When orthorhombic BaSb2O6 (barium metaantimonate) (Fddd) is calculated with r2SCAN, the electrons per atom (filled shells, O 2p) is 5.1 and the band centre from the valence band top (filled shells, O 2p) is -1.89 eV.
We ran r²SCAN+U on CrP2O6 (C2/c) and found that its electrons per atom (filled shells, Cr 3d) is 4.3, its band centre from the valence band top (filled shells, Cr 3d) is -1.64 eV, its electrons per atom (filled shells, P 3p) is 0.9, its band centre from the valence band top (filled shells, P 3p) is -7.92 eV, its electrons per atom (filled shells, O 2p) is 4.7 and its band centre from the valence band top (filled shells, O 2p) is -5.83 eV.
We ran r2SCAN on cubic ScZrCoRu (F-43m) and found that its electrons per atom (filled shells, Sc 3d) is 1.9, its band centre from the Fermi level (filled shells, Sc 3d) is -2.14 eV, its electrons per atom (filled shells, Zr 4d) is 3.1, its band centre from the Fermi level (filled shells, Zr 4d) is -2.42 eV, its electrons per atom (filled shells, Co 3d) is 7.8 and its band centre from the Fermi level (filled shells, Co 3d) is -1.97 eV.
We ran r2SCAN on Sc8NiCu2 (C2/m) and found that its electrons per atom (filled shells, Sc 3d) is 1.9, its band centre from the Fermi level (filled shells, Sc 3d) is -1.29 eV, its electrons per atom (filled shells, Ni 3d) is 8.8, its band centre from the Fermi level (filled shells, Ni 3d) is -2.34 eV, its electrons per atom (filled shells, Cu 3d) is 9.6 and its band centre from the Fermi level (filled shells, Cu 3d) is -3.49 eV.
We ran r2SCAN on Sr4Pd5P5 (Cmcm) and found that its electrons per atom (filled shells, Pd 4d) is 9.3, its band centre from the Fermi level (filled shells, Pd 4d) is -3.22 eV, its electrons per atom (filled shells, P 3p) is 4.1 and its band centre from the Fermi level (filled shells, P 3p) is -3.34 eV.
When cubic Mn (elemental manganese) (Im-3m) is calculated with r2SCAN, the electrons per atom (filled shells, Mn 3d) is 5.6 and the band centre from the Fermi level (filled shells, Mn 3d) is -3.59 eV.
When rhombohedral Sr2Au15Sn2 (R-3m) is calculated with r2SCAN, the electrons per atom (filled shells, Au 5d) is 9.8, the band centre from the Fermi level (filled shells, Au 5d) is -4.47 eV, the electrons per atom (filled shells, Sn 5s) is 1.7, the band centre from the Fermi level (filled shells, Sn 5s) is -7.13 eV, the electrons per atom (filled shells, Sn 5p) is 2.8 and the band centre from the Fermi level (filled shells, Sn 5p) is -3.38 eV.
When orthorhombic FeInGaO4 (Imma) is calculated with r²SCAN+U, the electrons per atom (filled shells, Fe 3d) is 6.2, the band centre from the valence band top (filled shells, Fe 3d) is -3.36 eV, the electrons per atom (filled shells, In 5s) is 0.5, the band centre from the valence band top (filled shells, In 5s) is -6.60 eV, the electrons per atom (filled shells, In 5p) is 0.7 and the band centre from the valence band top (filled shells, In 5p) is -5.03 eV.
We ran r2SCAN on rhombohedral SrLa2Co (R3m) and found that its electrons per atom (filled shells, La 5d) is 2.3, its band centre from the Fermi level (filled shells, La 5d) is -1.52 eV, its electrons per atom (filled shells, La 4f) is 0.2, its band centre from the Fermi level (filled shells, La 4f) is -1.34 eV, its electrons per atom (filled shells, Co 3d) is 8.0 and its band centre from the Fermi level (filled shells, Co 3d) is -1.53 eV.
When ScAu2In2 (Pmmn) is calculated with r2SCAN, the electrons per atom (filled shells, Sc 3d) is 1.8, the band centre from the Fermi level (filled shells, Sc 3d) is -2.50 eV, the electrons per atom (filled shells, Au 5d) is 9.6, the band centre from the Fermi level (filled shells, Au 5d) is -5.39 eV, the electrons per atom (filled shells, In 5s) is 1.3 and the band centre from the Fermi level (filled shells, In 5s) is -5.97 eV.
We ran r2SCAN on tetragonal La2Au3Zn4Al (P-4m2) and found that its electrons per atom (filled shells, La 5d) is 2.4, its band centre from the Fermi level (filled shells, La 5d) is -2.38 eV, its electrons per atom (filled shells, La 4f) is 0.2, its band centre from the Fermi level (filled shells, La 4f) is -1.81 eV, its electrons per atom (filled shells, Au 5d) is 9.7 and its band centre from the Fermi level (filled shells, Au 5d) is -5.01 eV.
When monoclinic Sr2GeSb2 (P21/c) is calculated with r²SCAN+rVV10, the electrons per atom (filled shells, Ge 4s) is 1.5, the band centre from the valence band top (filled shells, Ge 4s) is -8.83 eV, the electrons per atom (filled shells, Ge 4p) is 2.9, the electrons per atom (filled shells, Sb 5s) is 1.7, the band centre from the valence band top (filled shells, Sb 5s) is -8.66 eV and the electrons per atom (filled shells, Sb 5p) is 4.3.
When orthorhombic NbB (niobium monoboride) (Pnma) is calculated with r2SCAN, the electrons per atom (filled shells, Nb 4d) is 4.1, the band centre from the Fermi level (filled shells, Nb 4d) is -3.03 eV, the electrons per atom (filled shells, B 2p) is 2.5 and the band centre from the Fermi level (filled shells, B 2p) is -4.25 eV.
We ran r2SCAN on Y3IrIn3Si2 (P-62m) and found that its electrons per atom (filled shells, In 5p) is 2.2, its band centre from the Fermi level (filled shells, In 5p) is -3.79 eV, its electrons per atom (filled shells, Si 3p) is 3.1 and its band centre from the Fermi level (filled shells, Si 3p) is -3.09 eV.
We ran r²SCAN+rVV10 on orthorhombic Sr2ZnSnSe5 (Cmc21) and found that its electrons per atom (filled shells, Zn 3d) is 10, its band centre from the valence band top (filled shells, Zn 3d) is -6.37 eV, its electrons per atom (filled shells, Sn 5s) is 1.3, its band centre from the valence band top (filled shells, Sn 5s) is -7.68 eV, its electrons per atom (filled shells, Sn 5p) is 2.0 and its electrons per atom (filled shells, Se 4p) is 5.0.
We ran r2SCAN on monoclinic Sr2LaBiO6 (C2/m) and found that its electrons per atom (filled shells, Bi 6p) is 1.1, its band centre from the valence band top (filled shells, Bi 6p) is -3.41 eV, its electrons per atom (filled shells, O 2p) is 5.0 and its band centre from the valence band top (filled shells, O 2p) is -1.37 eV.
When tetragonal ordered Hg0.5Zn0.5O (I-42d) is calculated with r2SCAN, the electrons per atom (filled shells, Hg 5d) is 9.9, the band centre from the Fermi level (filled shells, Hg 5d) is -5.51 eV, the electrons per atom (filled shells, Zn 3d) is 9.9, the band centre from the Fermi level (filled shells, Zn 3d) is -4.63 eV, the electrons per atom (filled shells, O 2p) is 5.3 and the band centre from the Fermi level (filled shells, O 2p) is -2.95 eV.
When C6H14ClGdN10O7 (P-1) is calculated with r²SCAN+rVV10, the electrons per atom (filled shells, O 2p) is 4.8, the band centre from the valence band top (filled shells, O 2p) is -3.78 eV, the electrons per atom (filled shells, N 2p) is 3.4, the band centre from the valence band top (filled shells, N 2p) is -4.76 eV, the electrons per atom (filled shells, H 1s) is 0.5 and the band centre from the valence band top (filled shells, H 1s) is -6.70 eV.
When rhombohedral Pb4GaSb3O13 (R3m) is calculated with r2SCAN, the electrons per atom (filled shells, Ga 4p) is 0.8, the band centre from the valence band top (filled shells, Ga 4p) is -3.83 eV, the electrons per atom (filled shells, Sb 5s) is 0.7, the band centre from the valence band top (filled shells, Sb 5s) is -8.51 eV, the electrons per atom (filled shells, Sb 5p) is 1.1 and the band centre from the valence band top (filled shells, Sb 5p) is -5.10 eV.
We ran r2SCAN on monoclinic Cs2KMn(CN)6 (P21/c) and found that its electrons per atom (filled shells, C 2p) is 2.5, its band centre from the valence band top (filled shells, C 2p) is -4.13 eV, its electrons per atom (filled shells, N 2p) is 3.6 and its band centre from the valence band top (filled shells, N 2p) is -3.62 eV.
When α-FASI (Amm2) is calculated with r2SCAN, the electrons per atom (filled shells, Sn 5s) is 1.9, the band centre from the valence band top (filled shells, Sn 5s) is -6.34 eV, the electrons per atom (filled shells, Sn 5p) is 1.4, the band centre from the valence band top (filled shells, Sn 5p) is -3.43 eV, the electrons per atom (filled shells, C 2p) is 2.2 and the band centre from the valence band top (filled shells, C 2p) is -8.45 eV.
When Zr3TiPd2 (Cmmm) is calculated with r2SCAN, the electrons per atom (filled shells, Zr 4d) is 3.0, the band centre from the Fermi level (filled shells, Zr 4d) is -1.92 eV, the electrons per atom (filled shells, Ti 3d) is 2.9, the band centre from the Fermi level (filled shells, Ti 3d) is -1.09 eV, the electrons per atom (filled shells, Pd 4d) is 9.2 and the band centre from the Fermi level (filled shells, Pd 4d) is -3.80 eV.
When orthorhombic Ba5TaN5 (Pbcm) is calculated with r2SCAN, the electrons per atom (filled shells, Ba 5p) is 5.9, the band centre from the valence band top (filled shells, Ba 5p) is -12.59 eV, the electrons per atom (filled shells, Ta 5d) is 3.2, the band centre from the valence band top (filled shells, Ta 5d) is -2.56 eV, the electrons per atom (filled shells, N 2p) is 4.5 and the band centre from the valence band top (filled shells, N 2p) is -1.49 eV.
We ran r2SCAN on orthorhombic PbZrO3 (lead(II) zirconate) (Pnma) and found that its electrons per atom (filled shells, O 2p) is 4.9 and its band centre from the valence band top (filled shells, O 2p) is -2.37 eV.
When monoclinic K2CaRhO4 (P2/m) is calculated with r2SCAN, the electrons per atom (filled shells, K 3p) is 5.9, the band centre from the Fermi level (filled shells, K 3p) is -13.84 eV, the electrons per atom (filled shells, Rh 4d) is 7.1, the band centre from the Fermi level (filled shells, Rh 4d) is -3.25 eV, the electrons per atom (filled shells, O 2p) is 5.1 and the band centre from the Fermi level (filled shells, O 2p) is -3.00 eV.
We ran r²SCAN+rVV10 on hexagonal La2PtTe (P63/mmc) and found that its electrons per atom (filled shells, La 5d) is 2.0, its band centre from the Fermi level (filled shells, La 5d) is -2.71 eV, its electrons per atom (filled shells, La 4f) is 0.2, its band centre from the Fermi level (filled shells, La 4f) is -2.57 eV, its electrons per atom (filled shells, Pt 5d) is 8.9 and its band centre from the Fermi level (filled shells, Pt 5d) is -3.74 eV.
When rhombohedral ordered Mg2Sn0.5Si0.5 (R-3m) is calculated with r2SCAN, the electrons per atom (filled shells, Sn 5s) is 1.7, the band centre from the valence band top (filled shells, Sn 5s) is -7.82 eV, the electrons per atom (filled shells, Sn 5p) is 4.7, the band centre from the valence band top (filled shells, Sn 5p) is -2.36 eV, the electrons per atom (filled shells, Si 3p) is 4.6 and the band centre from the valence band top (filled shells, Si 3p) is -2.65 eV.
When rhombohedral Ba2GaNbO6 (R-3m) is calculated with r2SCAN, the electrons per atom (filled shells, Ba 5p) is 5.9, the band centre from the valence band top (filled shells, Ba 5p) is -10.41 eV, the electrons per atom (filled shells, Ga 4s) is 0.5, the band centre from the valence band top (filled shells, Ga 4s) is -5.96 eV, the electrons per atom (filled shells, Ga 4p) is 0.8 and the band centre from the valence band top (filled shells, Ga 4p) is -3.63 eV.
We ran r²SCAN+rVV10 on monoclinic TlSrTaS4 (P21/m) and found that its electrons per atom (filled shells, Tl 6s) is 2.0, its band centre from the valence band top (filled shells, Tl 6s) is -3.50 eV, its electrons per atom (filled shells, Tl 6p) is 0.8, its electrons per atom (filled shells, Ta 5d) is 3.7, its electrons per atom (filled shells, S 3p) is 4.7 and its band centre from the valence band top (filled shells, S 3p) is -1.62 eV.
When CaMg6In6 (Immm) is calculated with r2SCAN, the electrons per atom (filled shells, In 5s) is 1.5, the band centre from the Fermi level (filled shells, In 5s) is -5.29 eV, the electrons per atom (filled shells, In 5p) is 2.8 and the band centre from the Fermi level (filled shells, In 5p) is -2.53 eV.
We ran r²SCAN+U on trigonal CoSb2O6 (cobalt(II) antimonate) (P-31m) and found that its electrons per atom (filled shells, Co 3d) is 7.1, its band centre from the valence band top (filled shells, Co 3d) is -2.21 eV, its electrons per atom (filled shells, Sb 5s) is 0.7, its band centre from the valence band top (filled shells, Sb 5s) is -8.24 eV, its electrons per atom (filled shells, Sb 5p) is 1.1 and its band centre from the valence band top (filled shells, Sb 5p) is -4.83 eV.
We ran r2SCAN on triclinic RbTlGeO3 (P-1) and found that its electrons per atom (filled shells, Ge 4s) is 0.6, its band centre from the valence band top (filled shells, Ge 4s) is -7.04 eV, its electrons per atom (filled shells, Ge 4p) is 1.0, its band centre from the valence band top (filled shells, Ge 4p) is -4.09 eV, its electrons per atom (filled shells, O 2p) is 5.0 and its band centre from the valence band top (filled shells, O 2p) is -2.55 eV.